We ran r²SCAN+U+rVV10 on C12H24Cl2N4NiO18Sr2 [P-1] and found that its formation enthalpy is -0.99 eV/atom.
We ran r2SCAN meta-GGA on Rh2Cs3O6 [R-3] and found that its formation enthalpy is -1.23 eV/atom.
We ran r2SCAN meta-GGA on Zn3Cu2Zr3 [P-62m] and found that its formation enthalpy is -0.20 eV/atom.
When Pt2Rh7La3 [R-3m] is calculated with r2SCAN meta-GGA, the formation enthalpy is -0.67 eV/atom.
We ran r2SCAN meta-GGA on In6Ca13F43 [R3] and found that its formation enthalpy is -3.68 eV/atom.
When Rb2TeSe2 [Imm2] is calculated with r²SCAN+rVV10, the formation enthalpy is -0.97 eV/atom.
We ran r2SCAN meta-GGA on Rh4Mn3Ta [P4/mmm] and found that its formation enthalpy is -0.57 eV/atom.
We ran r2SCAN meta-GGA on Ti2NbGa [Cmcm] and found that its formation enthalpy is -0.36 eV/atom.
When PbTlPS4 [P21/m] is calculated with r²SCAN+rVV10, the formation enthalpy is -0.55 eV/atom.
When C10H8FNO2S [P-1] is calculated with r²SCAN+rVV10, the formation enthalpy is -0.16 eV/atom.
When MoK3Cl6 [P21/c] is calculated with r²SCAN+U+rVV10, the formation enthalpy is -1.92 eV/atom.
We ran r2SCAN meta-GGA on Sn4PdRh2 [R-3m] and found that its formation enthalpy is -0.42 eV/atom.